Simulation summary

Calculations on the band of the torsion of OH bonded to Si (one mode per cell) at the reacting site after the step Zn-O-H* + Hf(NMe2)4 → Zn-O-Hf(NMe2)3* + HNMe2 (earlier: ZnMe2 binds at O-H and loses Me as CH4, then H2O replaces the grafted group's Me with OH, releasing CH4) on α-cristobalite SiO2(101) surface with 4.9 single silanol groups per nm² (lateral cell size 1.6 nm²) with rev-vdW-DF2 (remark: not checked against measurements; the product may have lower forms) yield a surface-normal component of the infrared intensity per cell of 16 km/mol.